{"formula": "c-BN", "case": "Ti_B center, charge +1, no free-carrier scattering, 1e20 defects/cm³", "xc": "HSE06 (partly with r2SCAN force constants) + T-matrix and Boltzmann transport", "remark": "the same calculation in r2SCAN missed its lab check on dopants that give free carriers; from a small supercell, whose images affect the defect strongly", "lattice thermal conductivity κ_L at room temperature in the mass-only approximation for defect scattering [W m⁻¹ K⁻¹]": 429}
{"formula": "4H-SiC", "case": "Be_C center, 4H polytype, quasi-cubic (k) C site, charge -2, no free-carrier scattering, averaged over directions", "xc": "r2SCAN + T-matrix and Boltzmann transport", "remark": "this method missed its lab check on dopants that give free carriers; the defect's scattering is probably a little low; the change in the bonds probably reaches beyond the atoms calculated", "k_L (300 K, defect conc. 1e17 cm⁻³) [W m⁻¹ K⁻¹]": 428, "κ_L at room temperature with 1 × 10¹⁸ defects/cm³ [W m⁻¹ K⁻¹]": 424, "phononic thermal conductivity at room temperature with 1 × 10¹⁹ defects per cubic centimetre [W m⁻¹ K⁻¹]": 393, "lattice thermal conductivity (LTC) with 1 × 10^20 defects/cm^3 at room temperature [W m⁻¹ K⁻¹]": 275, "lattice thermal conductivity κ_L (300 K, 1e21 defects/cm³) [W m⁻¹ K⁻¹]": 130}
{"formula": "MgO", "case": "H_O center, charge +1, no free-carrier scattering, 1e20 defects/cm³", "xc": "HSE06 (partly with r2SCAN force constants) + T-matrix and Boltzmann transport", "remark": "the same calculation in r2SCAN missed its lab check on dopants that give free carriers; the defect's scattering is probably a little low", "phonon thermal conductivity at room temperature with defect-induced force-constant changes but no mass difference [W m⁻¹ K⁻¹]": 49.2}
{"formula": "rutile SnO2", "sg": "P42/mnm", "case": "Zn on Sn's site, charge -2, no free-carrier scattering, 1e20 defects/cm³, averaged over directions", "xc": "PBEsol (partly with r2SCAN force constants) + T-matrix and Boltzmann transport", "remark": "the same calculation in r2SCAN missed its lab check on dopants that give free carriers; the defect's scattering is probably a little low; the change in the bonds probably reaches beyond the atoms calculated", "phonon thermal conductivity at room temperature with defect-induced force-constant changes but no mass difference [W m⁻¹ K⁻¹]": 28.6}
{"formula": "rhombohedral GaInZnO₄", "sg": "R3m, rhombohedral", "case": "Be_In center, ordered model, charge -1, Be relaxed off the site, no free-carrier scattering, 1e20 defects/cm³", "xc": "HSE06 (partly with r2SCAN force constants) + T-matrix and Boltzmann transport", "remark": "the same calculation in r2SCAN missed its lab check on dopants that give free carriers; the defect's scattering is probably a little low; the real, disordered material conducts heat much less well", "κ_lat perpendicular to c at room temperature [W m⁻¹ K⁻¹]": 22.6, "κ_ph(300 K) along c [W m⁻¹ K⁻¹]": 17.5}
{"formula": "wurtzite AlN", "sg": "P63mc", "case": "interstitial Mn, charge +1, no free-carrier scattering, 1e20 defects/cm³", "xc": "PBEsol (partly with r2SCAN force constants) + T-matrix and Boltzmann transport", "remark": "the same calculation in r2SCAN missed its lab check on dopants that give free carriers; the defect's scattering is probably a little low", "κ_lat perpendicular to c at room temperature [W m⁻¹ K⁻¹]": 170, "κ_ph(300 K) along c [W m⁻¹ K⁻¹]": 160}
{"formula": "corundum-type Ga₂O₃", "case": "Al_Ga center, neutral, averaged over directions", "xc": "PBEsol (partly with r2SCAN force constants) + T-matrix and Boltzmann transport", "remark": "the same calculation in r2SCAN missed its lab check", "k_L (300 K, defect conc. 1e17 cm⁻³) [W m⁻¹ K⁻¹]": 15.3, "κ_L at room temperature with 1 × 10¹⁸ defects/cm³ [W m⁻¹ K⁻¹]": 15.2, "phononic thermal conductivity at room temperature with 1 × 10¹⁹ defects per cubic centimetre [W m⁻¹ K⁻¹]": 15.2, "lattice thermal conductivity (LTC) with 1 × 10^20 defects/cm^3 at room temperature [W m⁻¹ K⁻¹]": 14.8, "lattice thermal conductivity κ_L (300 K, 1e21 defects/cm³) [W m⁻¹ K⁻¹]": 12.6}
{"formula": "GaP", "case": "W_Ga center, charge +1, 2 unpaired electrons, no free-carrier scattering, 1e20 defects/cm³", "xc": "r2SCAN + T-matrix and Boltzmann transport", "remark": "this method missed its lab check on dopants that give free carriers; the defect's scattering is probably a little low; leaves out scattering by the defect's spin or reorientation", "phonon thermal conductivity at room temperature with defect-induced force-constant changes but no mass difference [W m⁻¹ K⁻¹]": 70.8}
{"formula": "zinc-blende AlP", "sg": "F-43m", "case": "vacancy on P's site, charge +1, no free-carrier scattering", "xc": "r2SCAN + T-matrix and Boltzmann transport", "remark": "this method missed its lab check on dopants that give free carriers; the defect's scattering is probably a little low; a lower structure may have been missed; this charge state may not be the stable one; rough, as an atom is too loosely held to be harmonic", "k_L (300 K, defect conc. 1e17 cm⁻³) [W m⁻¹ K⁻¹]": 105, "κ_L at room temperature with 1 × 10¹⁸ defects/cm³ [W m⁻¹ K⁻¹]": 98.8, "phononic thermal conductivity at room temperature with 1 × 10¹⁹ defects per cubic centimetre [W m⁻¹ K⁻¹]": 76.1, "lattice thermal conductivity (LTC) with 1 × 10^20 defects/cm^3 at room temperature [W m⁻¹ K⁻¹]": 35.3, "lattice thermal conductivity κ_L (300 K, 1e21 defects/cm³) [W m⁻¹ K⁻¹]": 11.2}
{"formula": "AlAs", "case": "Bᵢ center, charge +1, no free-carrier scattering", "xc": "PBEsol (partly with r2SCAN force constants) + T-matrix and Boltzmann transport", "remark": "the same calculation in r2SCAN missed its lab check on dopants that give free carriers; the defect's scattering is probably a little low; from a small supercell, whose images affect the defect strongly; rough, as a distortion around the defect is nearly unstable; rough, as it relaxed to another structure than r2SCAN's; that move may be an artifact of one k-point", "k_L (300 K, defect conc. 1e17 cm⁻³) [W m⁻¹ K⁻¹]": 69.8, "κ_L at room temperature with 1 × 10¹⁸ defects/cm³ [W m⁻¹ K⁻¹]": 66.8, "phononic thermal conductivity at room temperature with 1 × 10¹⁹ defects per cubic centimetre [W m⁻¹ K⁻¹]": 54.3, "lattice thermal conductivity (LTC) with 1 × 10^20 defects/cm^3 at room temperature [W m⁻¹ K⁻¹]": 26.6, "lattice thermal conductivity κ_L (300 K, 1e21 defects/cm³) [W m⁻¹ K⁻¹]": 8.97}
{"formula": "Si", "case": "S_Si center, charge +2, no free-carrier scattering, 1e20 defects/cm³", "xc": "r2SCAN + T-matrix and Boltzmann transport", "remark": "this method missed its lab check on dopants that give free carriers", "lattice thermal conductivity κ_L at room temperature in the mass-only approximation for defect scattering [W m⁻¹ K⁻¹]": 163, "phonon thermal conductivity at room temperature with defect-induced force-constant changes but no mass difference [W m⁻¹ K⁻¹]": 125}
{"formula": "bixbyite In₂O₃", "sg": "Ia3̄, cubic", "case": "Feᵢ center, charge +2, 4 unpaired electrons, no free-carrier scattering, 1e20 defects/cm³", "xc": "HSE06 (partly with r2SCAN force constants) + T-matrix and Boltzmann transport", "remark": "the same calculation in r2SCAN missed its lab check on dopants that give free carriers; the defect's scattering is probably a little low; leaves out scattering by the defect's spin or reorientation; may not be converged in the phonon mesh; rough, as an atom is too loosely held to be harmonic; rough, as it relaxed to another structure than r2SCAN's; that move may be an artifact of one k-point", "κ_lat at room temperature with defect-induced IFC changes alone (defect mass set to zero) [W m⁻¹ K⁻¹]": 7.89}
{"formula": "zinc-blende BP", "sg": "F-43m", "case": "Ti on B's site, charge +1, Ti relaxed off the site, no free-carrier scattering", "xc": "HSE06 (partly with r2SCAN force constants) + T-matrix and Boltzmann transport", "remark": "the same calculation in r2SCAN missed its lab check on dopants that give free carriers; from a small supercell, whose images affect the defect strongly", "k_L (300 K, defect conc. 1e17 cm⁻³) [W m⁻¹ K⁻¹]": 530, "κ_L at room temperature with 1 × 10¹⁸ defects/cm³ [W m⁻¹ K⁻¹]": 492, "phononic thermal conductivity at room temperature with 1 × 10¹⁹ defects per cubic centimetre [W m⁻¹ K⁻¹]": 347, "lattice thermal conductivity (LTC) with 1 × 10^20 defects/cm^3 at room temperature [W m⁻¹ K⁻¹]": 159, "lattice thermal conductivity κ_L (300 K, 1e21 defects/cm³) [W m⁻¹ K⁻¹]": 55.8}
{"formula": "beta-Si3N4", "sg": "P63/m", "case": "B on Si's site, charge -1, no free-carrier scattering, 1e20 defects/cm³, averaged over directions", "xc": "r2SCAN + T-matrix and Boltzmann transport", "remark": "this method missed its lab check on dopants that give free carriers; the defect's scattering is probably a little low; this method makes the pure crystal's conductivity far too high", "κ_ph at room temperature for a 20 nm phonon-boundary scattering length [W m⁻¹ K⁻¹]": 22.3, "κ_ph at room temperature for a 100 nm phonon-boundary scattering length [W m⁻¹ K⁻¹]": 54.9, "κ_ph at room temperature for a 1000 nm phonon-boundary scattering length [W m⁻¹ K⁻¹]": 115}
{"formula": "GaN", "case": "Cuᵢ center, charge +1, no free-carrier scattering, averaged over directions", "xc": "PBEsol (partly with r2SCAN force constants) + T-matrix and Boltzmann transport", "remark": "the same calculation in r2SCAN missed its lab check on dopants that give free carriers; the defect's scattering is probably a little low", "k_L (300 K, defect conc. 1e17 cm⁻³) [W m⁻¹ K⁻¹]": 224, "κ_L at room temperature with 1 × 10¹⁸ defects/cm³ [W m⁻¹ K⁻¹]": 219, "phononic thermal conductivity at room temperature with 1 × 10¹⁹ defects per cubic centimetre [W m⁻¹ K⁻¹]": 187, "lattice thermal conductivity (LTC) with 1 × 10^20 defects/cm^3 at room temperature [W m⁻¹ K⁻¹]": 104, "lattice thermal conductivity κ_L (300 K, 1e21 defects/cm³) [W m⁻¹ K⁻¹]": 40.7}
{"formula": "cubic C", "sg": "Fd3̄m, cubic", "case": "Te_C center, charge -1, 1 unpaired electron, Te relaxed off the site, no free-carrier scattering", "xc": "HSE06 (partly with r2SCAN force constants) + T-matrix and Boltzmann transport", "remark": "the same calculation in r2SCAN missed its lab check on dopants that give free carriers; leaves out scattering by the defect's spin or reorientation; rough, as it's largely extrapolated to long waves; from a small supercell, whose images affect the defect strongly", "lattice thermal conductivity κ_L (300 K, 1e21 defects/cm³) [W m⁻¹ K⁻¹]": 98.1}